Relaxed structures from a DFT study of C on As's site next to Ga on As's site in GaAs (F-43m)

They can include metastable forms and reference structures, such as a clean host or a free molecule. Learned potentials proposed many of the starting structures, and made any amorphous part.

A periodic cell (126 As, 1 C and 129 Ga atoms, charge -1), relaxed in r2SCAN:
256
Lattice="-11.3357 11.3357 11.3357 11.3357 -11.3357 11.3357 11.3357 11.3357 -11.3357" pbc="T T T"
Ga 8.52 11.322 -8.5
As 9.945 9.889 -7.088
As 7.094 12.746 -7.086
Ga 5.668 5.673 -5.67
Ga 11.356 5.666 -5.662
Ga 14.185 8.432 -5.664
Ga 8.505 8.499 -5.667
Ga 5.67 11.34 -5.667
Ga 11.348 11.315 -5.666
As 7.084 4.251 -4.251
As 15.641 6.944 -4.313
As 9.919 7.08 -4.254
As 12.77 9.886 -4.254
As 4.25 12.756 -4.251
As 4.253 7.091 -4.245
As 7.085 9.921 -4.25
As 9.924 12.743 -4.249
Ga 16.885 2.97 -2.861
Ga 5.668 2.831 -2.829
Ga 2.834 5.666 -2.832
Ga 8.503 5.668 -2.834
Ga 14.142 5.672 -2.849
Ga 5.665 8.516 -2.822
Ga 11.324 8.503 -2.833
Ga 2.834 11.338 -2.833
Ga 8.493 11.344 -2.827
Ga 5.658 14.18 -2.828
Ga 2.831 17.002 -2.828
As 18.384 1.498 -1.47
As 1.415 1.415 -1.417
As 12.749 1.426 -1.423
As 4.253 4.25 -1.411
As 9.938 4.246 -1.438
As 15.506 4.276 -1.356
As 1.427 7.086 -1.41
As 7.083 7.086 -1.415
As 12.738 7.089 -1.418
As 4.255 9.942 -1.397
As 9.91 9.924 -1.417
As 7.075 12.764 -1.41
As 4.243 15.589 -1.406
As 1.414 18.423 -1.41
Ga 0.004 -0.004 0.005
Ga 17.005 0.042 -0.029
Ga 2.835 2.828 0.005
Ga 8.514 2.831 -0.009
Ga 14.127 2.838 0.037
Ga 0.026 5.671 0.027
Ga 5.668 5.671 0.007
Ga 11.325 5.672 0.002
Ga 2.839 8.508 0.004
Ga 8.491 8.511 0.004
Ga 14.164 8.497 -0.003
Ga 11.326 11.341 -0.001
Ga 5.654 11.381 0.037
Ga 2.817 14.161 0.01
Ga 8.453 14.184 0.044
Ga 0.034 16.997 0.034
Ga 2.845 19.785 0.05
As 12.749 -1.413 1.412
As 18.421 -1.395 1.4
As -1.417 1.415 1.416
As 4.254 1.405 1.424
As 9.912 1.406 1.423
As 15.579 1.423 1.421
As 1.438 4.248 1.439
As 7.091 4.248 1.415
As 12.718 4.257 1.447
As -1.411 7.086 1.428
As 4.256 7.092 1.427
As 9.908 7.095 1.421
As 15.579 7.089 1.427
As 1.416 9.92 1.417
As 7.074 9.931 1.416
As -1.411 18.423 1.415
As 1.423 21.239 1.424
As 4.246 12.81 1.462
As 1.461 15.589 1.462
As 7.009 15.569 1.483
As 4.233 18.332 1.487
Ga 17.006 -2.821 2.821
Ga 2.844 -0.025 2.845
Ga 8.497 -0.024 2.841
Ga 14.166 0 2.835
Ga 0.005 2.828 2.836
Ga 5.673 2.828 2.836
Ga 17.005 2.835 2.836
Ga -2.833 5.666 2.835
Ga 8.495 5.674 2.84
Ga 14.156 5.675 2.842
Ga 0.003 8.508 2.84
Ga 5.661 8.524 2.847
Ga 11.314 8.528 2.84
Ga -2.833 11.338 2.835
Ga 2.822 11.358 2.823
Ga 8.447 11.391 2.834
Ga 0.009 14.161 2.818
Ga -2.828 17.002 2.832
Ga 0.049 19.785 2.846
Ga 11.313 2.83 2.853
Ga 2.849 5.67 2.85
Ga 5.411 14.37 3.032
Ga 3.031 16.748 3.032
As 15.591 -1.413 4.249
As 9.887 9.962 4.248
As 1.461 12.81 4.247
As 7.016 12.838 4.216
C 4.188 15.534 4.188
As -1.407 15.589 4.244
As 1.487 18.332 4.234
As 4.259 -1.459 4.26
As 9.887 -1.466 4.263
As 1.424 1.405 4.254
As 7.082 1.403 4.255
As 12.735 1.403 4.256
As -1.411 4.25 4.254
As 4.263 4.248 4.264
As 9.903 4.253 4.264
As 15.579 4.251 4.255
As -4.245 7.091 4.254
As 1.426 7.092 4.257
As 7.083 7.098 4.256
As 12.735 7.1 4.255
As -1.398 9.943 4.256
As 4.256 9.957 4.257
As -4.252 12.756 4.251
Ga 3.032 14.37 5.412
Ga 5.365 16.639 5.365
Ga 11.336 -5.661 5.661
Ga 8.465 -2.921 5.684
Ga 14.174 -2.833 5.665
Ga 5.666 -0.026 5.667
Ga 11.315 -0.029 5.669
Ga -2.829 2.831 5.669
Ga 2.836 2.828 5.674
Ga 8.494 2.826 5.674
Ga 14.158 2.829 5.67
Ga -5.67 5.673 5.669
Ga 0.006 5.671 5.669
Ga 5.677 5.674 5.678
Ga 11.327 5.674 5.675
Ga -2.822 8.516 5.666
Ga 2.847 8.524 5.662
Ga 8.497 8.524 5.673
Ga -5.668 11.34 5.671
Ga 0.037 11.381 5.655
Ga 5.677 11.399 5.678
Ga -2.828 14.18 5.658
As 4.216 12.839 7.017
As 1.482 15.569 7.009
Ga 7.054 -7.055 7.055
As 12.753 -7.083 7.083
As 9.924 -4.276 7.112
As 7.08 -1.45 7.081
As 12.758 -1.419 7.085
As 4.254 1.403 7.083
As 9.91 1.404 7.085
As 1.414 4.248 7.092
As -4.252 4.251 7.085
As 7.094 4.253 7.095
As 12.745 4.252 7.087
As -1.416 7.086 7.084
As 4.255 7.098 7.084
As 9.916 7.098 7.089
As 15.577 7.091 7.086
As -4.25 9.921 7.086
As 1.416 9.932 7.075
As 7.08 9.946 7.081
As -7.087 12.747 7.095
As -1.411 12.764 7.076
Ga 2.833 11.391 8.448
Ga 11.324 -8.497 8.501
Ga 8.496 -5.762 8.498
Ga 5.683 -2.921 8.466
Ga 11.341 -2.844 8.497
Ga 2.84 -0.024 8.498
Ga 8.497 -0.026 8.497
Ga -0.01 2.831 8.514
Ga 5.673 2.826 8.494
Ga 11.328 2.828 8.501
Ga -2.834 5.668 8.504
Ga 2.839 5.675 8.496
Ga 8.514 5.673 8.515
Ga -5.668 8.499 8.505
Ga 0.003 8.512 8.492
Ga 5.672 8.524 8.498
Ga 11.33 8.518 8.51
Ga -8.501 11.322 8.521
Ga -2.827 11.344 8.493
Ga 8.482 11.394 8.483
Ga 0.043 14.184 8.454
As 7.111 -4.276 9.925
As 4.262 -1.466 9.888
As 9.918 -1.432 9.919
As 1.422 1.406 9.913
As 7.084 1.404 9.911
As 12.746 1.414 9.914
As -1.439 4.246 9.939
As 4.263 4.253 9.904
As 9.935 4.253 9.936
As -4.255 7.08 9.919
As 1.42 7.095 9.909
As 7.089 7.098 9.917
As -7.089 9.889 9.946
As -1.418 9.924 9.911
As 4.247 9.962 9.888
As 9.905 9.953 9.905
As -4.25 12.743 9.925
As 9.957 -7.076 9.958
Ga 8.5 -8.497 11.325
Ga 5.66 -5.661 11.338
Ga 8.496 -2.843 11.343
Ga 5.668 -0.029 11.316
Ga 11.33 -0.007 11.331
Ga 2.852 2.83 11.314
Ga 8.5 2.828 11.329
Ga 0.001 5.672 11.325
Ga 5.674 5.674 11.328
Ga -2.833 8.503 11.325
Ga 2.839 8.528 11.315
Ga 8.509 8.518 11.331
Ga -5.667 11.315 11.349
Ga -0.002 11.341 11.327
Ga -5.663 5.666 11.357
As 4.255 1.403 12.736
As 9.913 1.414 12.746
As 1.446 4.257 12.719
As 7.086 4.252 12.746
As -1.419 7.089 12.738
As 4.254 7.1 12.736
As 7.083 -7.083 12.754
As 1.411 -1.413 12.75
As 7.085 -1.419 12.759
As -1.424 1.426 12.75
As -4.255 9.886 12.77
Ga 0.036 2.838 14.128
Ga -2.85 5.672 14.142
Ga 5.664 -2.833 14.175
Ga 2.834 0 14.167
Ga 5.669 2.829 14.159
Ga 2.841 5.675 14.157
Ga -5.665 8.432 14.185
Ga -0.004 8.497 14.165
As -1.357 4.276 15.506
As 4.248 -1.413 15.591
As 1.42 1.423 15.58
As 4.254 4.251 15.58
As -4.314 6.944 15.641
As 1.426 7.088 15.58
As 7.085 7.091 15.578
Ga -2.863 2.97 16.885
Ga 2.82 -2.821 17.007
Ga -0.03 0.042 17.006
Ga 2.835 2.835 17.006
As 1.399 -1.395 18.421
As -1.471 1.498 18.385

The perfect supercell (128 As and 128 Ga atoms), relaxed in HSEsol:
256
Lattice="-11.2598 11.2598 11.2598 11.2598 -11.2598 11.2598 11.2598 11.2598 -11.2598" pbc="T T T"
Ga 11.259 8.445 -8.445
Ga 8.444 11.26 -8.445
As 7.037 7.037 -7.037
As 12.667 7.037 -7.037
As 9.852 9.852 -7.037
As 7.037 12.667 -7.037
Ga 5.629 5.63 -5.63
Ga 11.259 5.63 -5.63
Ga 8.444 8.445 -5.63
Ga 5.629 11.26 -5.63
As 7.037 4.222 -4.222
As 12.667 4.222 -4.222
As 4.222 7.037 -4.222
As 9.852 7.037 -4.222
As 7.037 9.852 -4.222
As 4.222 12.667 -4.222
Ga 5.629 2.815 -2.815
Ga 11.259 2.815 -2.815
Ga 16.889 2.815 -2.815
Ga 2.814 5.63 -2.815
Ga 8.444 5.63 -2.815
Ga 14.074 5.63 -2.815
Ga 5.629 8.445 -2.815
Ga 11.259 8.445 -2.815
Ga 2.814 11.26 -2.815
Ga 8.444 11.26 -2.815
Ga 5.629 14.075 -2.815
Ga 2.814 16.89 -2.815
As 1.407 1.407 -1.407
As 7.037 1.407 -1.407
As 12.667 1.408 -1.407
As 18.297 1.407 -1.407
As 4.222 4.222 -1.407
As 9.852 4.222 -1.407
As 15.482 4.222 -1.407
As 1.407 7.037 -1.407
As 7.037 7.037 -1.407
As 12.667 7.037 -1.407
As 4.222 9.852 -1.407
As 9.852 9.852 -1.407
As 1.407 12.667 -1.407
As 7.037 12.667 -1.407
As 4.222 15.482 -1.407
As 1.407 18.297 -1.407
Ga -0.001 0 0
Ga 5.629 0 0
Ga 11.259 0 0
Ga 16.889 0 0
Ga 2.814 2.815 0
Ga 8.444 2.815 0
Ga 14.074 2.815 0
Ga -0.001 5.63 0
Ga 5.629 5.63 0
Ga 11.259 5.63 0
Ga 2.814 8.445 0
Ga 8.444 8.445 0
Ga -0.001 11.26 0
Ga 5.629 11.26 0
Ga 2.814 14.075 0
Ga -0.001 16.89 0
As 1.407 -1.407 1.408
As 7.037 -1.407 1.408
As 12.667 -1.407 1.408
As 18.297 -1.407 1.408
As -1.408 1.407 1.408
As 4.222 1.407 1.408
As 9.852 1.407 1.408
As 15.482 1.408 1.408
As 1.407 4.222 1.408
As 7.037 4.222 1.408
As 12.667 4.222 1.408
As -1.408 7.037 1.408
As 4.222 7.037 1.408
As 9.852 7.037 1.408
As 1.407 9.852 1.408
As 7.037 9.852 1.408
As -1.408 12.667 1.408
As 4.222 12.667 1.408
As 1.407 15.482 1.408
As -1.408 18.297 1.408
Ga 5.629 -2.815 2.815
Ga 11.259 -2.815 2.815
Ga 16.889 -2.815 2.815
Ga 2.814 0 2.815
Ga 8.444 0 2.815
Ga 14.074 0 2.815
Ga -0.001 2.815 2.815
Ga 5.629 2.815 2.815
Ga 11.259 2.815 2.815
Ga 16.889 2.815 2.815
Ga -2.816 5.63 2.815
Ga 2.814 5.63 2.815
Ga 8.444 5.63 2.815
Ga 14.074 5.63 2.815
Ga -0.001 8.445 2.815
Ga 5.629 8.445 2.815
Ga 11.259 8.445 2.815
Ga -2.816 11.26 2.815
Ga 2.814 11.26 2.815
Ga 8.444 11.26 2.815
Ga -0.001 14.075 2.815
Ga 5.629 14.075 2.815
Ga -2.815 16.89 2.815
Ga 2.814 16.89 2.815
As 7.037 -4.222 4.223
As 12.667 -4.222 4.223
As 4.222 -1.407 4.223
As 9.852 -1.407 4.223
As 15.482 -1.407 4.223
As 1.407 1.407 4.223
As 7.037 1.407 4.223
As 12.667 1.407 4.223
As -1.408 4.222 4.223
As 4.222 4.222 4.223
As 9.852 4.222 4.223
As 15.482 4.222 4.223
As -4.223 7.037 4.223
As 1.407 7.037 4.223
As 7.037 7.037 4.223
As 12.667 7.037 4.223
As -1.408 9.852 4.223
As 4.222 9.852 4.223
As 9.852 9.852 4.223
As -4.223 12.667 4.223
As 1.407 12.667 4.223
As 7.037 12.667 4.223
As -1.408 15.482 4.223
As 4.222 15.482 4.223
Ga 5.629 -5.63 5.63
Ga 11.259 -5.63 5.63
Ga 2.814 -2.815 5.63
Ga 8.444 -2.815 5.63
Ga 14.074 -2.815 5.63
Ga -0.001 0 5.63
Ga 5.629 0 5.63
Ga 11.259 0 5.63
Ga -2.816 2.815 5.63
Ga 2.814 2.815 5.63
Ga 8.444 2.815 5.63
Ga 14.074 2.815 5.63
Ga -5.63 5.63 5.63
Ga -0.001 5.63 5.63
Ga 5.629 5.63 5.63
Ga 11.259 5.63 5.63
Ga -2.816 8.445 5.63
Ga 2.814 8.445 5.63
Ga 8.444 8.445 5.63
Ga -5.63 11.26 5.63
Ga -0.001 11.26 5.63
Ga 5.629 11.26 5.63
Ga -2.816 14.075 5.63
Ga 2.814 14.075 5.63
As 7.037 -7.037 7.038
As 12.667 -7.037 7.038
As 4.222 -4.222 7.038
As 9.852 -4.222 7.038
As 1.407 -1.407 7.038
As 7.037 -1.408 7.038
As 12.667 -1.407 7.038
As -1.408 1.407 7.038
As 4.222 1.407 7.038
As 9.852 1.407 7.038
As -4.223 4.222 7.038
As 1.407 4.222 7.038
As 7.037 4.222 7.038
As 12.667 4.222 7.038
As -7.038 7.037 7.038
As -1.408 7.037 7.038
As 4.222 7.037 7.038
As 9.852 7.037 7.038
As -4.223 9.852 7.038
As 1.407 9.852 7.038
As 7.037 9.852 7.038
As -7.038 12.667 7.038
As -1.408 12.667 7.038
As 4.222 12.667 7.038
Ga 11.259 -8.445 8.445
Ga 8.444 -5.63 8.445
Ga 5.629 -2.815 8.445
Ga 11.259 -2.815 8.445
Ga 2.814 0 8.445
Ga 8.444 0 8.445
Ga -0.001 2.815 8.445
Ga 5.629 2.815 8.445
Ga 11.259 2.815 8.445
Ga -2.816 5.63 8.445
Ga 2.814 5.63 8.445
Ga 8.444 5.63 8.445
Ga -5.63 8.445 8.445
Ga -0.001 8.445 8.445
Ga 5.629 8.445 8.445
Ga 11.259 8.445 8.445
Ga -8.445 11.26 8.445
Ga -2.816 11.26 8.445
Ga 2.814 11.26 8.445
Ga 8.444 11.26 8.445
As 9.852 -7.037 9.853
As 7.037 -4.222 9.853
As 4.222 -1.407 9.853
As 9.852 -1.408 9.853
As 1.407 1.407 9.853
As 7.037 1.407 9.853
As -1.408 4.222 9.853
As 4.222 4.222 9.853
As 9.852 4.222 9.853
As -4.223 7.037 9.853
As 1.407 7.037 9.853
As 7.037 7.037 9.853
As -7.038 9.852 9.853
As -1.408 9.852 9.853
As 4.222 9.852 9.853
As 9.852 9.852 9.853
Ga 8.444 -8.445 11.26
Ga 5.629 -5.63 11.26
Ga 2.814 -2.815 11.26
Ga 8.444 -2.815 11.26
Ga -0.001 0 11.26
Ga 5.629 0 11.26
Ga -2.816 2.815 11.26
Ga 2.814 2.815 11.26
Ga 8.444 2.815 11.26
Ga -5.63 5.63 11.26
Ga -0.001 5.63 11.26
Ga 5.629 5.63 11.26
Ga -8.445 8.445 11.26
Ga -2.816 8.445 11.26
Ga 2.814 8.445 11.26
Ga 8.444 8.445 11.26
As 7.037 -7.037 12.667
As 4.222 -4.222 12.667
As 1.407 -1.407 12.667
As 7.037 -1.407 12.668
As -1.408 1.407 12.667
As 4.222 1.407 12.668
As -4.223 4.222 12.667
As 1.407 4.222 12.668
As 7.037 4.222 12.668
As -7.038 7.037 12.667
As -1.408 7.037 12.667
As 4.222 7.037 12.668
Ga 5.629 -2.815 14.075
Ga 2.814 0 14.075
Ga -0.001 2.815 14.075
Ga 5.629 2.815 14.075
Ga -2.816 5.63 14.075
Ga 2.814 5.63 14.075
As 4.222 -1.407 15.482
As 1.407 1.407 15.482
As -1.408 4.222 15.482
As 4.222 4.222 15.482
Ga 2.814 -2.815 16.89
Ga -0.001 0 16.89
Ga -2.816 2.815 16.89
Ga 2.814 2.815 16.89
As 1.407 -1.407 18.297
As -1.408 1.407 18.297

A periodic cell (126 As, 1 C and 129 Ga atoms, charge +1), relaxed in HSEsol:
256
Lattice="-11.2598 11.2598 11.2598 11.2598 -11.2598 11.2598 11.2598 11.2598 -11.2598" pbc="T T T"
Ga 11.266 8.451 -8.444
Ga 8.45 11.266 -8.444
As 12.672 7.041 -7.037
As 7.07 7.07 -7.031
As 9.865 9.866 -7.038
As 7.041 12.672 -7.037
Ga 5.664 5.665 -5.654
Ga 11.272 5.639 -5.62
Ga 8.471 8.472 -5.612
Ga 5.638 11.272 -5.62
As 7.047 4.245 -4.211
As 12.672 4.228 -4.211
As 18.294 4.22 -4.222
As 4.245 7.048 -4.211
As 9.863 7.044 -4.214
As 7.043 9.864 -4.214
As 4.227 12.672 -4.211
Ga 11.261 2.817 -2.812
Ga 16.889 2.815 -2.813
Ga 8.461 5.643 -2.798
Ga 14.074 5.643 -2.797
Ga 5.643 8.462 -2.798
Ga 11.268 8.451 -2.803
Ga 2.816 11.261 -2.812
Ga 8.45 11.269 -2.803
Ga 5.643 14.075 -2.797
Ga 2.815 16.889 -2.813
As 12.667 1.405 -1.404
As 4.215 4.216 -1.416
As 9.858 4.22 -1.401
As 15.482 4.224 -1.403
As 7.039 7.039 -1.401
As 12.671 7.057 -1.381
As 4.22 9.859 -1.401
As 9.85 9.85 -1.404
As 1.405 12.668 -1.404
As 7.056 12.672 -1.381
As 4.223 15.483 -1.403
Ga 11.25 0.002 -0.003
Ga 2.808 2.808 -0.007
Ga 8.424 2.815 -0.02
Ga 14.074 2.819 0.003
Ga 5.626 5.626 -0.006
Ga 11.262 5.632 0.008
Ga 16.883 5.633 0.007
Ga 2.814 8.425 -0.02
Ga 8.444 8.445 0.008
Ga 11.244 11.244 0.023
Ga 0.002 11.251 -0.003
Ga 5.632 11.263 0.008
Ga 2.818 14.074 0.003
Ga 5.633 16.884 0.007
As 12.668 -1.405 1.415
As 18.302 -1.402 1.402
As 4.22 1.405 1.402
As 9.839 1.409 1.398
As 15.49 1.41 1.401
As 1.405 4.221 1.403
As 7.031 4.219 1.403
As 12.668 4.221 1.413
As 4.218 7.031 1.403
As 9.846 7.029 1.408
As 15.473 7.039 1.417
As 1.408 9.84 1.398
As 7.029 9.847 1.408
As -1.406 12.669 1.415
As 4.221 12.669 1.413
As 1.409 15.491 1.401
As 7.038 15.474 1.417
As -1.402 18.303 1.402
Ga 11.249 -2.809 2.808
Ga 16.908 -2.786 2.84
Ga 2.819 -0.003 2.814
Ga 8.441 -0.003 2.807
Ga 14.077 0.014 2.815
Ga -0.004 2.819 2.814
Ga 5.627 2.811 2.81
Ga 11.251 2.817 2.81
Ga 16.893 2.818 2.814
Ga 2.81 5.628 2.81
Ga 8.438 5.627 2.814
Ga 14.066 5.633 2.828
Ga -0.004 8.442 2.807
Ga 5.626 8.439 2.814
Ga 11.239 8.446 2.814
Ga 8.445 11.239 2.814
Ga 2.816 11.251 2.81
Ga 0.014 14.077 2.815
Ga 5.633 14.067 2.828
Ga -2.787 16.908 2.84
Ga 2.818 16.893 2.814
As 4.23 -1.416 4.219
As 9.85 -1.411 4.232
As 15.483 -1.391 4.227
As 1.413 1.413 4.219
As 7.037 1.403 4.222
As 12.662 1.412 4.224
As -1.417 4.231 4.219
As 4.226 4.227 4.22
As 9.848 4.221 4.223
As 15.483 4.222 4.225
As 1.402 7.037 4.222
As 7.047 7.047 4.224
As 12.661 7.045 4.226
As 4.221 9.848 4.223
As -1.412 9.851 4.232
As 9.876 9.876 4.227
As 1.411 12.662 4.224
As 7.044 12.661 4.226
As -1.391 15.484 4.227
As 4.221 15.484 4.225
As 12.662 -4.234 4.281
As -4.235 12.663 4.281
Ga 5.63 -5.63 5.635
Ga 2.818 -2.811 5.633
Ga 8.44 -2.828 5.632
Ga 0.01 0.011 5.633
Ga 5.629 -0.005 5.628
Ga 11.257 0.003 5.636
Ga -2.811 2.819 5.633
Ga 2.819 2.82 5.627
Ga 8.444 2.813 5.628
Ga 14.076 2.816 5.636
Ga -5.631 5.631 5.635
Ga -0.006 5.629 5.628
Ga 5.636 5.636 5.625
Ga 11.259 5.631 5.626
Ga -2.829 8.441 5.632
Ga 2.812 8.444 5.628
Ga 8.464 8.465 5.624
Ga 0.002 11.258 5.636
Ga 5.631 11.26 5.626
Ga 2.815 14.077 5.636
Ga 14.105 -2.798 5.651
Ga -2.799 14.105 5.651
As 4.221 -4.219 7.044
As 9.851 -4.233 7.036
As 1.41 -1.404 7.041
As 7.033 -1.411 7.042
As 12.664 -1.408 7.041
As -1.404 1.411 7.041
As 4.22 1.404 7.036
As 9.84 1.405 7.048
As -4.219 4.222 7.044
As 1.404 4.221 7.036
As 7.038 4.223 7.036
As 12.662 4.223 7.041
As -1.412 7.034 7.042
As 4.222 7.038 7.036
As 9.854 7.042 7.033
As 15.479 7.035 7.038
As 1.404 9.84 7.048
As -4.234 9.852 7.036
As 7.042 9.854 7.033
As -1.408 12.665 7.041
As 4.222 12.663 7.041
Ga 14.086 -5.673 8.393
Ga 8.438 -5.634 8.447
Ga 11.258 -2.826 8.442
Ga 5.632 2.809 8.435
Ga 11.257 2.81 8.446
Ga 2.808 5.633 8.435
Ga 8.446 5.634 8.437
Ga -5.634 8.439 8.447
Ga 5.634 8.447 8.437
Ga 11.265 8.484 8.403
Ga -2.827 11.259 8.442
Ga 2.81 11.258 8.446
Ga 8.483 11.266 8.402
Ga -5.673 14.086 8.393
Ga 5.627 -2.813 8.455
Ga 2.808 0.008 8.45
Ga 8.431 -0.005 8.459
Ga 0.007 2.809 8.45
Ga -2.814 5.627 8.455
Ga -0.006 8.432 8.459
As 9.865 -7.042 9.829
As 12.674 -4.254 9.816
As 4.215 4.215 9.837
As 12.663 7.061 9.826
As -7.043 9.866 9.829
As 9.856 9.856 9.842
As -4.254 12.675 9.816
As 7.06 12.664 9.826
As 7.032 -4.222 9.858
As 4.204 -1.407 9.864
As 9.848 -1.413 9.854
As 1.399 1.399 9.868
As 7.006 1.404 9.881
As -1.407 4.205 9.864
As 9.849 4.231 9.854
As -4.223 7.033 9.858
As 1.403 7.007 9.882
As 7.04 7.04 9.852
As -1.414 9.848 9.854
As 4.231 9.85 9.854
Ga 8.452 -8.446 11.246
Ga 11.261 -5.637 11.246
Ga 5.619 5.619 11.224
Ga 11.269 5.645 11.247
Ga -8.447 8.453 11.246
Ga -5.637 11.261 11.246
Ga 5.645 11.269 11.247
Ga 2.802 -2.785 11.309
Ga 8.438 -2.816 11.264
Ga 5.591 -0.011 11.294
Ga -2.785 2.803 11.309
Ga 2.82 2.82 11.25
Ga 8.456 2.801 11.251
Ga -0.012 5.592 11.294
Ga -2.816 8.438 11.264
Ga 2.8 8.456 11.251
Ga 8.451 8.451 11.255
As 9.855 -9.85 12.661
As 7.041 -7.037 12.659
As 9.85 -4.225 12.661
As 1.397 -1.368 12.723
As 7.019 -1.406 12.683
As -1.369 1.398 12.723
As 4.081 1.358 12.74
As 1.358 4.082 12.741
As 7.035 4.257 12.678
As -7.037 7.041 12.659
As -1.407 7.02 12.683
As 4.256 7.036 12.678
As -9.85 9.855 12.661
As -4.226 9.85 12.661
Ga 5.784 2.587 13.864
Ga 2.587 5.786 13.864
Ga 8.429 -5.618 14.073
Ga 5.573 -2.78 14.091
Ga 8.45 -0.01 14.068
Ga -2.781 5.574 14.091
Ga -5.618 8.429 14.073
Ga 2.513 0.151 14.322
Ga 0.151 2.513 14.322
As 7.01 -4.202 15.478
As 4.133 -1.354 15.468
C 1.293 1.294 15.457
As -1.354 4.133 15.468
As -4.203 7.01 15.478
Ga 4.095 4.095 15.854
Ga 2.439 2.44 16.574
Ga 0.149 0.15 16.662
Ga 2.809 -2.807 16.903
Ga 5.567 -0.032 16.907
Ga -2.808 2.809 16.903
Ga -0.033 5.567 16.907
As 1.381 -1.349 18.224
As -1.349 1.382 18.224
As 4.143 1.46 18.192
As 1.459 4.144 18.192
Ga 2.797 0.002 19.665
Ga 0.002 2.797 19.665
As 1.408 1.409 21.094
Ga 0.002 0.002 22.511
